Simulation summary

Formula; Symmetry; System; Theory; Remark; Result
InH(NiPr2)⁺ formation from gas-phase InH2(NiPr2) (e⁻ + InH2(NiPr2) → InH(NiPr2)⁺ + H + 2e⁻); -; -; PBE0-D3(BJ)//ωB97X-D3(BJ); not checked against measurements; thermochemical threshold at 0 K 8.71 eV
Al2O3; R-3c; corundum-type structure, in shear on (0001) along [-1100], other stresses relaxed; DFT (PBEsol); -; "true shear stress at a shear strain of 1.4% 1.97 GPa; true shear stress at a shear strain of 3.5% 4.92 GPa; true shear stress at a shear strain of 7% 9.78 GPa; true shear stress at a shear strain of 10.5% 14.2 GPa; true shear stress at a shear strain of 14% 18.1 GPa; true shear stress at a shear strain of 17.5% 21.0 GPa"
formation of NH2NH* and H* from N2H4* on the Ru(0001) slab with EtCp preadsorbed at a surface density of 1.9 nm⁻²; -; simulation cell of 1.59 nm² in the surface plane; optB88-vdW//rev-vdW-DF2; the same calculation in rev-vdW-DF2 missed its lab check on clean surfaces' barriers; "barrier height from the adsorbed reactant to the transition state 0.82 eV; transition-state energy relative to the separately adsorbed products 1.73 eV"
BHN(CH3)2* on Mo(111); -; -; optB88-vdW//rev-vdW-DF2; the same calculation in rev-vdW-DF2 missed its lab check; E_f (vs. BH3(g), NH3(g), CH4(g), H2(g)) -1.23 eV
amorphous InGaZnO4 with a low mass density of 5.24 g cm⁻³; -; "O atom (bonded to 3 In and 1 Ga; 2.85 Å from the defect) at an O vacancy holding two H (charge 0; as two H on metals; the missing O was bonded to 2 Ga and 1 Zn; nearest metals Ga at 1.9 Å, Zn at 2.1 Å, Ga at 2.2 Å, In at 3.4 Å and Ga at 3.7 Å)"; HSE06 on r2SCAN geometries; "such values missed their lab check; a learned potential made the glass; the sign means little, as η is near 1"; ¹⁷O quadrupole coupling C_Q (eQV_zz/h) -2.00 MHz
reaction ScCp2Cl(g) + 11/2 [AlH(CH3)2]2(g) → Al3Sc(s) + 2 AlCp(g) + 5 Al(CH3)3(g) + AlCl(g) + 2 H2(g) + 7 CH4(g); -; -; optB88-vdW//rev-vdW-DF2; this method missed its lab check, putting depositions too far uphill; "electronic energy change of the reaction, ΔE 3.99 eV; Gibbs free energy of reaction at 200 °C and 1 bar partial pressure of each gas -2.34 eV; Gibbs free energy of reaction at 300 °C and 1 bar partial pressure of each gas -3.65 eV; Gibbs free energy of reaction at 400 °C and 1 bar partial pressure of each gas -4.94 eV"
CH4 adsorbate on NiSi2(111), Si-terminated; -; -; r2SCAN+rVV10//rev-vdW-DF2; the same calculation in rev-vdW-DF2 missed its lab check on binding energies; "Gibbs free energy change on adsorption (harmonic) at 200 °C and 10 Pa 0.65 eV; Gibbs free energy change on adsorption (harmonic) at 300 °C and 10 Pa 0.80 eV; Gibbs free energy change on adsorption (harmonic) at 400 °C and 10 Pa 0.94 eV"
vacancy-compensated Be-doped Pca2₁ Hf0.5Zr0.5O2, Be on 3.12% of cation sites and vacancies on 1.56% of O sites; -; (111) epitaxial film, +2% biaxial strain, alloy modeled by one Zr16Hf15BeO63 SQS; r2SCAN+rVV10; -; "ECN of O 3.2; mean interatomic distance from O to its bonded neighbors 2.114 Å"
gaseous InMe⁻; -; doublet, anion of: methylindium; ωB97X-D3(BJ); more diffuse functions might bind the anion more; "zero-point energy 0.889 eV; lowest harmonic vibrational frequency 376 1/cm; maximum harmonic wavenumber ν̃_max 3078 1/cm"
bare (100) face of TiN; -; "reaction Ru(PhEt)(Et-chd) → Ru(PhEt)* + Et-chd* (Ru(PhEt)(Et-chd) = (1-ethyl-1,4-cyclohexadiene)(ethylbenzene)ruthenium) at a full inhibitor layer of pyridine (bound by pyridine → C5H4N* + ½ H2; 4.5 per nm²), less one molecule per cell,, in-plane cell area 1.78 nm², pressure of the gas 10 Pa"; transition-state theory on r2SCAN+rVV10; "not checked against measurements; from a constrained structure, not a true saddle; its electronic state is in doubt; the final products' energy is unknown; with estimated vibrations"; "log10 of the net turnover frequency in s⁻¹ at 150 °C, neglecting competing reactions -47.1; log10 of the net turnover frequency in s⁻¹ at 250 °C, neglecting competing reactions -38.4; log10 of the net turnover frequency in s⁻¹ at 350 °C, neglecting competing reactions -32.4"
gas-phase reaction Ti(iPr)(NMe2)3 → TiH(NMe2)3 + propene; -; -; CCSD(T)//PBE0-D3(BJ); not checked against measurements; ΔH_rxn at 298 K 103.3 kJ/mol
isolated neutral Be–Mn atom pair; -; lowest electronic state obtained, classical binary collision, repulsive part of the potential only, energy in the centre-of-mass frame; scalar-relativistic r2SCAN; not checked against measurements; "momentum-transport cross section for collisions at 100 eV 1.67 Å²; momentum-transport cross section for collisions at 300 eV 0.888 Å²; momentum-transport cross section for collisions at 1000 eV 0.366 Å²; momentum-transport cross section for collisions at 3000 eV 0.143 Å²"
a-In–Ga–Zn–O with cation ratio In:Ga:Zn = 1:2:1; -; "Ga atom (bonded to 4 O; 3.57 Å from the defect) at an O vacancy (charge +2; the missing O was bonded to 1 In, 2 Ga and 1 Zn; nearest metals Ga at 2.4 Å, Zn at 2.5 Å, In at 2.5 Å, Ga at 2.8 Å and Ga at 3.6 Å)"; LAK on r2SCAN geometries; "such values missed their lab check; a learned potential made the glass"; ⁷¹Ga NMR quadrupolar coupling parameter C_Q 11.1 MHz
a-SiBCN containing 8 at.% H (Si28B24N54C8H10 cell); -; reaction Si-C + NH3 → Si-NH2 + H-C of one molecule with one Si-C bond, for one representative 1.81 Å Si–C bond, attacked Si coordinated by 2 N and 2 C, leaving C by 2 B and 2 Si, at 81°, 104° and 132° to the breaking bond; transition-state theory on r2SCAN+rVV10; "not checked against measurements; the glass is a bond-switching model; other bonds change too; this glass's gap and easiest reactions may be those of defects; may be several orders of magnitude too high; the attacked bond doesn't fully break; no tunnelling or back reaction"; "log₁₀ k (k in s⁻¹, from the reactant complex, 25 °C) -54.5; log10 per-bond rate (s⁻¹, equilibrated with 1 bar of gas, 25 °C) -54.5"
bare C54 TiSi2(001) surface; -; "tricarbonyl(trimethylenemethane)ruthenium adsorbed on a full inhibitor layer of (dimethylamino)trimethylsilane (bound by SiMe3(NMe2) → SiC3H9* + C2H6N*; 1.3 per nm²), lateral cell area: 1.57 nm²"; optB88-vdW//r2SCAN+rVV10; "not checked against measurements; the slab has a lower form"; molecular ΔE_ads (negative for binding) -0.79 eV
an isolated pair of neutral H and In atoms; -; lowest electronic state found, classical scattering by the repulsive part of the potential, by centre-of-mass energy; scalar-relativistic PBE0; not checked against measurements; "momentum-transport cross section for collisions at 100 eV 1.11 Å²; momentum-transport cross section for collisions at 300 eV 0.531 Å²; momentum-transport cross section for collisions at 1000 eV 0.196 Å²; momentum-transport cross section for collisions at 3000 eV 0.0627 Å²"
single-layer ZrSe2 stacked on polar single-layer Ga2Se3 with the α-In2Se3 structure; -; ZrSe2 (1×1) on the four-coordinate face of the polar monolayer (1×1), the latter strained to match and polarized toward the interface; optB86b-vdW; "not checked against measurements; rough, as the gap is nearly or fully closed"; "energy of the valence band top measured from the vacuum level above -5.333 eV; EC − E_vac,top -5.334 eV"
bond cleavage in isolated TeO(OH)⁻ giving TeO⁻ + OH; -; -; ωB97M-V//ωB97X-D3(BJ); not checked against measurements; E_diss at 0 K 2.68 eV
[1-10] symmetric tilt Σ51(117) GB in face-centred cubic Au; -; -; r2SCAN meta-GGA; -; radius of the largest interstitial hole, to the nearest nucleus 2.23 Å
cubic calcium fluoride; -; point defect Mg_i; r2SCAN with HSE06 band edges; "a lower state may be missing; the guest may have taken a host atom's site; the carriers may be the host's own"; "ZPL (h⁺ capture at q = 0) 7.92 eV; dFC (hole capture, initial charge state 0) 1.81 eV; FWHM at 300 K of the luminescence from hole capture by a centre of charge 0 0.78 eV"
cyclo-CH2CH2CH2CHCH adsorbed on Ir(211); -; -; rev-vdW-DF2; this method missed its lab check; "adsorption energy E_ads (negative = bound) -2.20 eV; ΔE_form (ref. CH4(g) and H2(g)) 2.61 eV"
rutile TiO2; -; (001) film strained 25% of the way to the lattice of IrO2, space group P42/mnm, the ideal rutile cell's axes a ≤ b; DFT (PBEsol); "the same calculation in r2SCAN+rVV10 missed its lab check; r2SCAN+rVV10 missed a lab check of how strain shifts anatase's soft mode; undoped rutile TiO2 comes out much too soft"; "frequency of the soft mode polarized along a 102 1/cm; soft-mode frequency along the b axis 102 1/cm; soft TO mode frequency for E ∥ c 77 1/cm; soft-mode fraction of the ionic dielectric tensor component ε_ion,aa 0.99; fractional soft-mode contribution to ε_ion along b 0.99; Δε_soft/ε_ion along c 1"
gaseous TaCl5(NCMe); -; name: (acetonitrile)pentachlorotantalum; binary-encounter-Bethe (BEB) theory on Hartree-Fock orbitals with an ωB97M-V threshold; "not checked against measurements; its ionization threshold is unsure; Hartree-Fock's electronic state may differ from DFT's"; "total electron ionization cross section at 100 eV 24.0 Å²; total electron ionization cross section at 200 eV 18.9 Å²; total electron ionization cross section at 500 eV 11.0 Å²; total electron ionization cross section at 1000 eV 6.64 Å²"
tetragonal (P42/nmc) ZrO2:Sc with Sc at a cation-site fraction of 6.25% and compensating V_O at an O-site fraction of 1.56%; -; polar-phase (001) in-plane lattice, ε∥ = -1%, this phase in its lowest-energy epitaxial orientation, single quasirandom Zr30Sc2O63 supercell; r2SCAN+rVV10; not checked against measurements; "minimum pseudocubic lattice parameter 5.009 Å; intermediate edge length of the pseudocubic cell 5.093 Å; largest pseudocubic lattice parameter 5.208 Å"
Ni_6 on clean tetragonal W2N(001) (β-Mo2N structure); -; most stable three-dimensional or standing geometry; DFT (PBEsol); the surface is metastable, as it has a lower form; "minimum Ni-Ni interatomic distance in the cluster 2.24 Å; closest contact with a surface N atom 1.85 Å; net Bader charge of the cluster -0.65 e; total Hirshfeld spin moment of the cluster 1.8 μ_B; cluster/support interaction energy with the isolated cluster kept at its adsorbed geometry (positive for attraction) 12.83 eV"
gallium arsenide; -; point defect Si_Ga, net charge +1 e; r2SCAN + T-matrix; "not checked against measurements; the defect's scattering is probably a little low; a weak resonance can come from the cell's size"; phonon frequency at the scattering resonance 3.5 THz
gaseous W(CF3)Cl5⁻; -; doublet, anion of: pentachloro(trifluoromethyl)tungsten; ωB97X-D3(BJ); -; "distance between W and C 2.269 Å; min. W-Cl distance (centre to ligand) 2.280 Å; center-to-ligand d_max(W–Cl) 2.355 Å; narrowest C–W–Cl angle 80 °; ∠(C–W–Cl)_max 174 °; smallest angle subtended at tungsten by two bonded chlorine atoms 88 °"
bare (111) face of copper; -; "reaction Si2Cl6 → Si2Cl5* + Cl* at a full inhibitor layer of butanethiol (bound by BuSH → C4H9S* + ½ H2; 6.1 per nm²), in-plane cell area 1.48 nm², pressure of the gas 10 Pa"; transition-state theory on r2SCAN+rVV10; "not checked against measurements; a surface atom is drawn up, over an unknown barrier; from a constrained structure, not a true saddle; its electronic state is in doubt; the final products' energy is unknown; with estimated vibrations"; "log10 of the net turnover frequency in s⁻¹ at 250 °C, neglecting competing reactions -49.0; log10 of the net turnover frequency in s⁻¹ at 400 °C, neglecting competing reactions -38.1; log10 of the net turnover frequency in s⁻¹ at 550 °C, neglecting competing reactions -31.2"
dissociative electron ionisation of an isolated TaF4Cl molecule giving neutral TaF4, Cl⁺ and 2 outgoing electrons; -; -; B2GP-PLYP-D3(BJ)//ωB97X-D3(BJ); not checked against measurements; thermochemical threshold at 0 K 17.20 eV
hydroxylated (101) face of α-cristobalite SiO2 with 4.9 OH nm⁻² present as single silanols; -; "band of the skeletal bend at Si bonded to three Cl and O (mixed with the antisymmetric Si-Cl stretch of Cl bonded to Si; bend of OH bonded to Hf; one mode per cell) at the reacting site after the step Hf-O-H* + SiCl4 → Hf-O-SiCl3* + HCl (earlier: HfCl4 binds at O-H and loses Cl as HCl, then H2O replaces the grafted group's Cl with OH, releasing HCl (three times)), lateral cell size 1.6 nm²"; rev-vdW-DF2; "such values missed their lab check in r2SCAN+rVV10; the product may have lower forms"; harmonic frequency 613 1/cm
activated complex through which Nb(CH3)3Cl2 and Si2H6 exchange ligands in the gas phase to form NbH(CH3)2Cl2 and CH3SiH2SiH3; -; reaction path with 2S+1 = 1; ωB97X-D3(BJ); -; "d(Nb–C) of the breaking bond 2.32 Å; Mayer bond order for the Nb-C bond being cleaved 0.68; d(Si–H) of the breaking bond 1.61 Å; Mayer bond order for the Si-H bond being cleaved 0.43; incipient Nb–H bond distance 1.84 Å; Mayer bond order of the forming Nb-H bond 0.43"
decomposition of adsorbed Rh(CH2CHCH2)3 to adsorbed Rh(CH2CHCH2)2 and adsorbed CH2CHCH2 on the Rh(211) surface; -; -; harmonic transition-state theory on r2SCAN+rVV10//rev-vdW-DF2; "the same calculation in rev-vdW-DF2 missed its lab check on barriers; it probably has a faster way to split; DFT didn't follow the whole path; the slab's lower magnetic state isn't used"; "log10 k_fwd (s⁻¹) at 200 °C 9.8; log10 k_fwd (s⁻¹) at 300 °C 10.2; log10 k_fwd (s⁻¹) at 400 °C 10.5; log10 of the reverse rate constant in s⁻¹ at 300 °C, per site at unit coverages -2.0; base-10 logarithm of the reactive sticking coefficient at 300 °C 0.0"